PBEsol gives ZrTiSiGe in Pm (remark: doubtful: the average over energy may be far from the value at the Fermi level itself, and can even change the other way) a density of states within about 0.4 eV of the Fermi level of 0.425 states/eV per atom.
PBEsol gives substitutional Zn on the Ga site in BaIrGa2 in P63/mmc (1 out of 16) a density of states within about 0.4 eV of the Fermi level of 0.703 states/eV per atom.
HSE06 gives Ta4Al3 in P6/mmm a density of states within about 0.4 eV of the Fermi level of 0.588 states/eV per atom.
optPBE-vdW predicts that Pt4Cu3Al in C2/m has a density of states within about 0.4 eV of the Fermi level of 0.433 states/eV per atom.
AM05 gives a neutral Li interstitial in ordered Mg0.5Hg0.5SnTe2 in P2/m (periodic cell with 32 atoms) a density of states within about 0.4 eV of the Fermi level of 0.301 states/eV per atom.
BEEF-vdW predicts that Fe substituting for Ru (site 1 of 4) in Ru7CoAl8 in Cmmm (1 in 14) has a density of states within about 0.4 eV of the Fermi level of 0.734 states/eV per atom, a spin polarisation near the Fermi level of -9.00 % and a largest spin moment on one atom of 1.981 μB.
r²SCAN predicts that Nb3AuN in R-3m has a density of states within about 0.4 eV of the Fermi level of 0.702 states/eV per atom.
r²SCAN gives substitutional Ga on the Al site in NbRu2Al in Fm-3m (1 out of 8) a density of states within about 0.4 eV of the Fermi level of 0.070 states/eV per atom.
r²SCAN gives a neutral Ni-on-Pd antisite in WPdNi4 in F-43m (periodic cell with 24 atoms) a density of states within about 0.4 eV of the Fermi level of 0.816 states/eV per atom.
r²SCAN+SOC predicts that the neutral Ba vacancy in ordered Ba0.5Sr0.5Ge in Pmc21 (periodic cell with 32 atoms) has a density of states within about 0.4 eV of the Fermi level of 0.319 states/eV per atom.
r²SCAN+SOC predicts that U4CoPt3Sn2 in Amm2 (remark: doubtful) has a density of states within about 0.4 eV of the Fermi level of 1.311 states/eV per atom, a largest spin moment on one atom of 2.022 μB and a largest orbital moment on one atom, in size of 1.426 μB.
HSE06 predicts that a neutral Sb vacancy in SrPtSb in P-6m2 (24-atom cell) has a density of states within about 0.4 eV of the Fermi level of 0.403 states/eV per atom.
HSE06 predicts that W4C3 in I4/mmm has a density of states within about 0.4 eV of the Fermi level of 0.313 states/eV per atom.
LDA predicts that WSi2C3 in P3m1 has a density of states within about 0.4 eV of the Fermi level of 0.304 states/eV per atom.
r²SCAN+D3(BJ) gives 1T-NbS2 in P-3m1 a density of states within about 0.4 eV of the Fermi level of 0.520 states/eV per atom.
r²SCAN gives SrPt2B in P3212 a density of states within about 0.4 eV of the Fermi level of 0.341 states/eV per atom.
r²SCAN+rVV10 gives substitutional Sb on the Al site in D0c Pt3Al (1 out of 8) a density of states within about 0.4 eV of the Fermi level of 0.461 states/eV per atom.
r²SCAN+SOC gives Sc6In2O in Fm-3m a density of states within about 0.4 eV of the Fermi level of 1.028 states/eV per atom.
LDA predicts that ScCo4Al8 in I4/mmm has a density of states within about 0.4 eV of the Fermi level of 0.709 states/eV per atom.
PBEsol gives O substituting for N (site 4 of 4) in Ti5Ta3N4 in P4mm (1 in 16) a density of states within about 0.4 eV of the Fermi level of 0.733 states/eV per atom.
PBEsol predicts that the neutral C vacancy (site 3 of 3) in ordered Hf0.875Ti0.125C in C2/m (periodic cell with 32 atoms) has a density of states within about 0.4 eV of the Fermi level of 0.175 states/eV per atom.
rev-vdW-DF2 predicts that the neutral Sr vacancy in SrRuCoAs2 in I-4m2 (periodic cell with 25 atoms) has a density of states within about 0.4 eV of the Fermi level of 0.416 states/eV per atom.
HSE06 predicts that the neutral Pt vacancy (site 1 of 3) in Sr2Pt4Ga3Sn in P-4m2 (periodic cell with 30 atoms) has a density of states within about 0.4 eV of the Fermi level of 0.358 states/eV per atom.
r²SCAN gives Hf3ZrO in P1 a density of states within about 0.4 eV of the Fermi level of 0.562 states/eV per atom.